Calculated properties

Compound, Symmetry, Case, Functional, Remark, Result, measured
Ca5P3, P63/mcm, -, r²SCAN+rVV10, -, density 2.50 g cm⁻³; energy relative to competing phases -31 meV/atom; cohesive energy (E_coh) 4.01 eV per atom; N(EF) 0.05 per eV per atom, -
orthorhombic FeGeSi(101) surface, #64, no spin, r²SCAN, -, specific surface energy 1.5 J m⁻², -
monoclinic yttrium gold sulfide (YAu₃S₃), #13, -, r²SCAN+rVV10, -, mean atomic volume 24 A^3/atom, -
Ti3Si, I-4, "u: 5.1, double counting: fixed, bands: pbesol, kelvin: 600", "PBEsol+DMFT at 600 K with U = 5.1 eV and a fixed double counting, paramagnetic", -, band gap of the paramagnetic state from DMFT 0.0 eV; DMFT mass renormalization 1.27; DMFT Sommerfeld coefficient per mole of formula units 15.5 mJ/(mol K²); largest screened local moment along one axis from paramagnetic DMFT 0.22 μ_B; largest DMFT instantaneous on-site magnetic moment (z component) 1.68 μ_B, -
orthorhombic MgAlNbWN₄, #51, -, HSE, -, calculated electronic band gap 1.2 eV, -
orthorhombic manganese arsenide (Mn₃As), #63, -, r²SCAN+rVV10, -, calculated electronic band gap 0.0 eV, -
triclinic Cu₂SeO₆, #2, -, r²SCAN+rVV10, -, ΔHf -0.6 eV per atom, -
orthorhombic Mn₄Co₄BeAl₅ intermetallic, #65, -, r²SCAN, the magnetic order is undecided, largest atomic magnetic moment 3.64 μ_B; magnetisation μ0M 0.12 T; absolute spin polarisation at the Fermi level 9 %; energy of the lowest non-ferromagnetic order relative to the ferromagnetic state -38.7 meV per magnetic atom, -
cubic hafnium titanium carbide (Hf₃TiC₄), #221, -, r²SCAN with the coupling to phonons, -, electronic heat capacity coefficient γel (r2SCAN functional) 2.63 mJ/(mol K²), -
NiAs-type CrTe, #194, -, r²SCAN+rVV10, -, density 6.38 g cm⁻³; cohesive energy (E_coh) 3.49 eV per atom; N(EF) 0.372 per eV per atom, -
rhombohedral lanthanum samarium thorium oxide (LaSmTh₂O₆), #166, -, r²SCAN0, -, ΔHf -3.8 eV per atom, -
tetragonal nickel hafnium oxide (Ni₂HfO₄), #129, -, r²SCAN+U, -, mean atomic volume 10 A^3/atom, -
trigonal FePdPt intermetallic, #156, -, r²SCAN, -, shear modulus 74 GPa; Young's modulus E 199 GPa, -
rhombohedral iron silicide (Fe₈Si), #148, (101̄0) face, r²SCAN, -, specific surface energy 2.4 J m⁻², -
monoclinic lutetium copper oxide (Lu₃CuO₅), #14, -, r²SCAN, -, density 8.55 g cm⁻³; energy relative to competing phases 93 meV/atom; cohesive energy (E_coh) 6.66 eV per atom, -
orthorhombic lithium iron nitride (Li₃FeN₂), #72, -, HSE, -, calculated minimum direct energy gap 3.37 eV; density 3.11 g cm⁻³; energy relative to competing phases -96 meV/atom, -
tetragonal barium iron oxide (BaFe₂O₃), #141, -, r²SCAN, -, ΔHf -1.8 eV per atom, -
tetragonal Mg₂SiO₄, #139, -, r²SCAN, -, density 3.67 g cm⁻³; energy relative to competing phases 386 meV/atom; cohesive energy (E_coh) 5.47 eV per atom, "Mg2SiO4 (forsterite, Pnma): density 3.22 g/cm³ (theoretical density)"
tetragonal Rb₃LiMn₂ScF₁₁, #129, -, r²SCAN+U, -, mean atomic volume 14 A^3/atom, -
monoclinic B₁₄Se₅(001) surface, #11, -, r²SCAN+rVV10, -, specific surface energy 0.8 J m⁻², -
tetragonal calcium magnesium telluride (CaMg₄Te₅), #139, -, r²SCAN+rVV10, -, first-step mass loss due to Te release 65.8 %, -
tetragonal iron ruthenium oxide (FeRuO₄), #109, -, r²SCAN, -, density 5.92 g cm⁻³; cohesive energy (E_coh) 5.05 eV per atom, -
tetragonal Co₃Rh₄Pt intermetallic, #123, -, r²SCAN, -, density 12.36 g cm⁻³; energy relative to competing phases 52 meV/atom; cohesive energy (E_coh) 5.21 eV per atom; N(EF) 1.11 per eV per atom, -
triclinic Cu₃Nb₂N₃S, #1, -, r²SCAN+rVV10, -, ΔHf -0.6 eV per atom, -